DFT results

compound	system	theory	remark	E_vac − E_VBM [eV]
Sb2SeTe2	freestanding sheet, +3% uniaxial strain along the shortest lattice vector	DFT-PBE	-	5.05
Ba3SnO4	freestanding sheet, +1% uniaxial strain along the shortest lattice vector	HSE06@PBE	doubtful	4.19
chromium(III) chloride (CrCl3)	freestanding sheet	DFT-r2SCAN	-	7.65
indium monosulfide (InS)	freestanding sheet, ε_biax = +2.4% in plane	DFT-PBEsol	-	6.26
tungsten diselenide (WSe2)	freestanding sheet	PW91	-	5.17
cadmium sulfide (CdS)	freestanding sheet	DFT-r2SCAN	-	5.41
Zr2SnPtS8	freestanding sheet	DFT-HSE06	-	7.01
Al2TeSe	freestanding sheet	DFT-PBEsol	doubtful	5.35
AlBSb2	freestanding sheet	HSE06@PBE	-	5.05
germanium selenide (GeSe)	freestanding sheet, ε_biax = +3% in plane	DFT-HSE06	-	5.24
HfSe2	sheet	DFT-r2SCAN	-	5.94
tungsten disulfide (WS2)	freestanding sheet, +3.2% in-plane uniaxial strain perpendicular to the shortest lattice vector, other dimensions fixed	DFT-PBEsol	-	5.72
BiSbI6	sheet	WC	-	6.18
BiAs3Se3Te3	freestanding sheet, at the lattice parameters of BiSb3Se3Te3	rSCAN	doubtful	5.68
As4SSe5	sheet	DFT-PBEsol	-	5.27
Bi2SeTe2	freestanding sheet	DFT-r2SCAN	doubtful	6.12
YInSe2Cl2	freestanding sheet, at the lattice parameters of YInTe2Cl2	RPBE	doubtful	6.54
Ga2Ge2S5	freestanding sheet, at the lattice parameters of Sc2Ge2S5	DFT-r2SCAN	-	5.66
Mo2SeS3	freestanding sheet, uniaxial strain of +1.6% parallel to the shortest primitive vector, no Poisson relaxation	PW91	-	5.80
thallium gallium diselenide (TlGaSe2)	freestanding sheet	HSE06@PBE	doubtful	5.66
PtSSe	sheet	HSE03	doubtful	6.85
AlB3N2P2	sheet	DFT-PBEsol	-	5.30
GeSb2Se4	freestanding sheet, +1% in-plane uniaxial strain perpendicular to the shortest lattice vector	RPBE	doubtful	4.73
WMoTe4	freestanding sheet	DFT-PBE	-	4.77
Al2SeS	freestanding sheet	PBEsol+D3(BJ)	-	5.94
Mo2Se3S	sheet	DFT-PBE	doubtful	5.61
copper tungsten sulfide (Cu2WS4)	freestanding sheet, ε_biax = +2% in plane	rev-vdW-DF2	-	5.85
Pb2SSe	freestanding sheet	DFT (LDA)	-	4.53
molybdenum diselenide (MoSe2)	freestanding sheet	DFT-PBE	-	5.31
WMoS4	freestanding sheet, -0.75% uniaxial strain along the shortest lattice vector	SCAN	-	6.08
CaHBr	sheet	r2SCAN+D3(BJ)-ATM+SOC	-	7.12
lead selenide (PbSe)	freestanding sheet	DFT-HSE06	-	4.64